tetragonal zircon bismuth orthovanadate, N-on-O substitution (N_O) by r2SCAN with HSE06 band edges → transition level above valence band (+1/0) 0.72 eV, transition level below conduction band (+1/0) 3.02 eV, transition level above valence band (0/-1) 1.18 eV, transition level below conduction band (0/-1) 2.56 eV
InGaZnO4 (space group P2/m), Al on Zn's site next to a vacancy of O, an ordered alloy by DFT (r2SCAN) → transition level above valence band (+3/+1) 1.28 eV
tungsten dioxydichloride (WO2Cl2) (space group Pmc2_1), Nb-on-W substitution (Nb_W) by hybrid DFT (HSE06) → transition level above valence band (+1/-1) 1.33 eV, transition level below conduction band (+1/-1) 1.86 eV
Sr2InTaO6 (space group P21/c), Li on Sr's site by hybrid DFT (HSE06) → transition level above valence band (+1/-1) 0.94 eV, transition level below conduction band (+1/-1) 4.91 eV
Sr5Al2Sb6 (space group Pnma), C-on-Sb substitution (C_Sb), Wyckoff position 8d at (0.17, 0.56, 0.17) by r2SCAN+rVV10 with HSE06 band edges → transition level above valence band (0/-1) 0.02 eV, transition level below conduction band (0/-1) 1.27 eV
sapphire (aluminium oxide), P-on-Al substitution (P_Al) by hybrid DFT (HSE06) → transition level above valence band (+2/0) 4.76 eV, transition level below conduction band (+2/0) 3.34 eV, transition level above valence band (0/-1) 6.15 eV, transition level below conduction band (0/-1) 1.94 eV, transition level above valence band (-1/-2) 6.21 eV, transition level below conduction band (-1/-2) 1.89 eV
BaTaF7 (space group Pa-3), S-on-F substitution (S_F), Wyckoff position 24d at (0.05, 0.12, 0.26) by hybrid DFT (HSE06) (remark: further charges may be stable) → transition level above valence band (+3/+1) 3.28 eV, transition level below conduction band (+3/+1) 4.79 eV, transition level above valence band (+1/0) 3.89 eV, transition level below conduction band (+1/0) 4.17 eV, transition level above valence band (0/-1) 4.86 eV, transition level below conduction band (0/-1) 3.21 eV
BiB2O4F (space group P3_2), Pb-on-Bi substitution (Pb_Bi) by r2SCAN with HSE06 band edges → transition level above valence band (0/-1) 1.50 eV, transition level below conduction band (0/-1) 4.45 eV
wurtzite aluminium nitride (space group P6_3mc), O-Zn pair (O_N–Zn_Al) by DFT (r2SCAN) (remark: at or just beyond a band edge in HSE06) → transition level above valence band (0/-2) 5.03 eV
YGaS3 (space group Ama2), Zr-on-Y substitution (Zr_Y) by r2SCAN+rVV10 with HSE06 band edges (remark: further charges may be stable) → transition level above valence band (+1/0) 2.02 eV, transition level below conduction band (+1/0) 0.82 eV
monoclinic HfO2 (space group P21/c), Ba on Hf's site next to a vacancy of O by hybrid DFT (HSE06) → transition level above valence band (0/-1) 4.67 eV, transition level below conduction band (0/-1) 1.02 eV, transition level above valence band (-1/-2) 5.15 eV, transition level below conduction band (-1/-2) 0.53 eV, transition level above valence band (-2/-3) 5.58 eV, transition level below conduction band (-2/-3) 0.10 eV
BaZrO3 (space group R-3c), Ba vacancy by r2SCAN with HSE06 band edges → transition level above valence band (-1/-2) 0.65 eV, transition level below conduction band (-1/-2) 4.06 eV